PdP2O6 (C2/c, monoclinic) by r2SCAN → [101] hole mass 3.0 m₀, hole band mass in a direction inclined at 22° to [001] 41 m₀, mh* (∥ b) 47 m₀
Mn2RhIr9 (P4/mmm, tetragonal) by r2SCAN → mean Bader effective charge QB of Mn 1.02 e, mean Bader effective charge QB of Rh 0.18 e, mean Bader effective charge QB of Ir -0.25 e